* Fr₃PtH₅ in P4/mbm: r2SCAN+rVV10 average Fr Bader charge 0.79 e, average Pt Bader charge -0.22 e, average H Bader charge -0.43 e
* Ag2Au3Zn7 in P2/m: DFT (r2SCAN) average Ag Bader charge -0.07 e, average Au Bader charge -0.62 e, average Zn Bader charge 0.28 e